Calculated properties

Within DFT (PBEsol), Al3Ta3N8 (Pm) is found to have an average distance from the Ta site to its 4 nearest neighbors of 1.956 Å.

Within DFT (PBE), Cu2Ta2O7 (C2) is found to have an average distance from the Ta site to its 4 nearest neighbors of 1.870 Å.